{"formula": "GaSiF5", "sg": "Immm", "xc": "r2SCAN meta-GGA", "r2SCAN Eg w/o SOC [eV]": 4.21}